{"formula": "trigonal Ca3Cu2Ni2As4", "sg": "P-3m1", "case": "neutral Cu_As (4-fold site), 33-atom cell, from the pure elements", "xc": "DFT (LDA)", "remark": "doubtful: it includes the strain energy of another functional's geometry", "defect formation energy [eV]": 2.65}
{"formula": "orthorhombic Ti2Pt3(001) surface", "sg": "Cmcm", "case": "9.2 Å film", "xc": "r2SCAN+SOC", "remark": "doubtful: it includes the strain energy of another functional's geometry", "specific surface energy [J m⁻²]": 1.67}
{"formula": "Pt3O4", "sg": "Pm-3n", "experimental value": "Pt3O4 (phase not stated): formation enthalpy = -39 kcal/mol (298 K)", "xc": "DFT (PBEsol)", "heat of formation [eV atom⁻¹]": -0.51}
{"formula": "monoclinic CaZn3Ge2(100) surface", "sg": "C2/m", "case": "14.4 Å film", "xc": "vdW-DF3-opt2", "calculated bandgap energy [eV]": 0.00}
{"formula": "V4CrMn", "sg": "P4/mmm", "case": "(110) surface, 4.1 Å film", "xc": "r2SCAN+rVV10", "specific surface energy [J m⁻²]": 3.39}
{"formula": "rhombohedral MoAl5", "sg": "R32", "xc": "DFT (PBEsol)", "density of states N(E) averaged over approximately E_F ± 0.4 eV [states/eV per atom]": 0.264}
{"formula": "tetragonal Ti2Ir2Sn", "sg": "P4/mbm", "xc": "DFT (r2SCAN)", "density of states N(E) averaged over approximately E_F ± 0.4 eV [states/eV per atom]": 0.385}
{"formula": "cubic V6MoFe", "sg": "Pm-3", "case": "neutral Va_Mo, 32-atom cell", "xc": "SCAN+rVV10", "density of states N(E) averaged over approximately E_F ± 0.4 eV [states/eV per atom]": 1.073}
{"formula": "trigonal AlSnO3(10-10) surface", "sg": "P-31m", "case": "8.6 Å film", "xc": "DFT (PBEsol)", "specific surface energy [J m⁻²]": 1.14}
{"formula": "tetragonal HfSiO4", "sg": "I4_1/amd", "case": "Ir_Hf, 1 in 8", "experimental value": "undoped HfSiO4 (amorphous): band gap = 6.0 eV", "xc": "hybrid DFT (HSE06)", "calculated largest E_g near the Fermi energy [eV]": 2.046, "calculated highest occupied to lowest unoccupied eigenvalue gap [eV]": 2.046, "net magnetic moment of the simulation cell (spin only) [μB]": 1, "largest on-site spin moment [μB]": 0.583}
{"formula": "rhombohedral BaTiH4(11-20) surface", "sg": "R-3m", "case": "3.4 Å film", "xc": "HSE12s", "remark": "doubtful: it includes the strain energy of another functional's geometry", "specific surface energy [J m⁻²]": 0.17}
{"formula": "trigonal Hf2PtS6", "sg": "P-3m1", "case": "neutral Hf_Pt, 36-atom cell", "xc": "HSE06+D3(BJ)", "calculated largest E_g near the Fermi energy [eV]": 1.478, "calculated highest occupied to lowest unoccupied eigenvalue gap [eV]": 1.478}